DFT results

Calculations on CdZn3Te2Se2 (Pmm2) with rSCAN (remark: doubtful: it includes the strain energy of another functional's geometry) yield an enthalpy of mixing ΔH_mix from the Pmm2 end members CdZn3Se4 and CdZn3Te4 of 19.64 meV per atom.